DFT results

[isotropic Eliashberg theory in r²SCAN] ZrBeB [Pmma]: T_c obtained from the isotropic Eliashberg equations with the r²SCAN functional = 0.0 K
[r²SCAN+rVV10, from the optical spectrum] 1T-NiTe2 [P-3m1]: conduction-electron plasma energy = 4.98 eV
[DFT (r2SCAN)] CsScV2O7 [No. 160]: static k value = 10.4
[an optimally tuned hybrid (PBE-based, with a spin-orbit correction)] SrPb2I6 [No. 162]: calculated E_g^dir − E_g (optimally tuned hybrid) = 0.00 eV
[DFT (PBEsol)] Ca3Ag3TlP2 [No. 189]: calculated band gap = 0.00 eV
[r²SCAN with independent particles and HSE06's gap] MgCdSi2Se6 [No. 5]: ε_∞ (IPA) = 5.46, Abbe number = 13.9, spread in the absorption edge across light polarizations = 0.20 eV, theoretical maximum solar cell efficiency for a film 500 nm thick = 1.3 %, abs. coeff. (589 nm) = 0.00 per μm
[DFT (r2SCAN)] ScZrAlB2 [No. 156]: enthalpy of formation = -0.69 eV atom⁻¹
[hybrid DFT (HSE06)] YScCF2 [No. 156]: calculated E_g^dir = 2.33 eV
[DFT (r2SCAN)] YZrF7 [No. 11]: V/N = 15.6 Å³ per atom
[DFT (r2SCAN)] ScAlGe [Cmcm]: V/N = 17.9 Å³ per atom
[DFT (r2SCAN)] GdReMnH7 [R3m]: maximum atomic magnetic moment μ_max = 6.94 μB, magnetization = 0.00 T, energy gain of the FM state over the most stable alternative spin configuration = -24 meV per magnetic atom
[DFT (r2SCAN)] CaSnN2 [No. 194]: r2SCAN high-frequency relative permittivity = 6.63